Q: What does r2SCAN+rVV10 give for the reaction C-C + HBr → C-Br + H-C of one molecule with one C-C bond in hydrogenated amorphous carbon (a-C:H) with 36% H (modelled as C96H54) (at one 1.58 Å bond picked for a low transition state, with the attacked C bonded to 1 H and 2 C, and the leaving C to 4 C at angles of 91°, 113° and 133° to the bond, with the molecule beside it, before it reacts) (remark: the glass is a bond-switching model)?
A: The distance of the leaving C from the C under attack is 1.58 Å, the distance between the attacked C and the Br of the molecule is 3.88 Å, the internuclear distance r from the transferred H to the Br of the attacking molecule is 1.44 Å and the C(leaving)–H(transferred) distance is 4.92 Å.